Simulation summary

When three-reactant thermal ALD of ruthenium on the Ru(0001) facet, with a Ru(CO)5 dose, then an O2 dose, then a CH3OH dose (doses: 10 Pa for 2 s then 100 Pa for 10 s then 100 Pa for 10 s, with 5 s purges) is calculated with a mean-field microkinetic model on optB88-vdW//rev-vdW-DF2 (worse than guessing on published processes) (remark: this model missed its lab check; the model has no sink for the precursor's carbon, so any that stays limits growth; unlimited, CVD-like growth from an endless supply of gas, with solid C favoured), the net Ru growth per cycle at 100 °C is 5.9 atoms/nm² and the net Ru growth per cycle at 200 °C is 4700 atoms/nm². When the Si(Ga)-Va(Ga) complex in wurtzite gallium mononitride (space group P63mc, No. 186) (net spin 2 μB at charge 0 and 1 μB at charge -1) is calculated with HISS (remark: the spin is unsure; this method missed its lab check), the charge-state transition level (0/-) referenced to the VBM is 1.93 eV and the charge-state transition level (0/-) under the CBM is 2.13 eV. We ran BEEF-vdW on rescaled rev-vdW-DF2 geometries on bulkward diffusion of O at C54-phase TiSi2(131) (Si/Ti termination) (axes a < b < c, 1.4 O atoms/nm², from its most stable site up to 2.15 Å deep to that 2.15 to 4.3 Å deep) (remark: not checked against measurements; run without spin, though it may be magnetic; a lower route may have been missed; not the effective barrier, as the route passes a lower minimum that would trap the atom) and found that its saddle-point energy relative to the initial site, ZPE not included is 1.14 eV. When a Ga atom (bonded to 4 O; 3.97 Å from the defect) at an O vacancy (charge 0; the missing O was bonded to 1 In and 2 Ga; nearest metals Ga at 1.6 Å, In at 1.9 Å, Ga at 2.4 Å, Zn at 2.8 Å and In at 3.6 Å) in In-Ga-Zn oxide (amorphous, 1:2:1 metal atomic ratio) is calculated with LAK on r2SCAN geometries (remark: such values missed their lab check; a learned potential made the glass), the ⁷¹Ga quadrupole coupling constant (C_Q) is -17.9 MHz. We ran r2SCAN+rVV10 on a C atom (in C6H18MoN3; bonded to 3 H and N; one of 6 alike) of the adsorbed product of the step O-H* + Mo(NMe2)4 → O-Mo(NMe2)3* + HNMe2 on hydroxylated α-cristobalite SiO2(101) (single silanols, 4.9 OH/nm²) (coverage 0.61 per nm²) (remark: the product may have lower forms) and found that its C-H bond length (min) is 1.09 Å, its max. C-H bond distance is 1.10 Å, its d(C–N) is 1.45 Å and its height along the surface normal, measured from the adsorbate-free slab's topmost heavy atom is 2.8 Å. We ran HSE06 on the N(S)-W(Mo) complex in 2H-moly disulfide (2H polytype, at the measured lattice, charge 0, Cs symmetry) and found that its nitrogen–tungsten bond distance in the defect center is 1.982 Å. We ran HISS + transition-state theory with a kT/h prefactor on the oxygen vacancy near the interface between a HfO2/SiO2 stack and Si0.75Ge0.25(001) strained to the silicon lattice (2.6 Å into the amorphous SiO2 from interface 1, the upper (001) face of Si0.75Ge0.25 against SiO2, total charge 0, reaction: among the atoms of Si-Si + HF, a step that breaks F-H and forms Hf-O, O-Hf, Si-H and Si-F) (remark: one path at one site in one model; a more direct path may be much lower; the reactants have a lower arrangement; not checked against measurements) and found that its log10 of the zero-point-energy-corrected forward reaction frequency in Hz (s⁻¹) at 125 °C is 3.9 and its log10 of the zero-point-energy-corrected forward reaction frequency in Hz (s⁻¹) at 400 °C is 7.8. We ran r2SCAN molecular dynamics on the recoil ejection of HfF from the surface of reconstructed m-HfO2(001) (initially bare) with 11.4 per nm² of O→2 F substitutions (kick along the outward normal to the group HfF as a whole with ligands that it shared with its neighbours, which has 3 Hf-O, 3 Hf-F and 1 F-Hf bonds to the surface and whose Hf lies 1.41 Å below the highest atom, 1.06 nm² cell at 0 K, one trajectory after a recoil of 22.13 eV, the departing fragment being the kicked atoms with any ligands that hung on them, less any that have broken away) (remark: may be off, as the trajectory didn't conserve energy well) and found that its m_sph of the departing fragment at t = 12.87 fs is 0.00 μ_B, its m_sph of the departing fragment at t = 23.47 fs is 0.00 μ_B, its m_sph of the departing fragment at t = 37.64 fs is 0.00 μ_B, its m_sph of the departing fragment at t = 53.61 fs is 0.00 μ_B, its m_sph of the departing fragment at t = 71.78 fs is 0.00 μ_B and its m_sph of the departing fragment at t = 92.08 fs is 0.00 μ_B.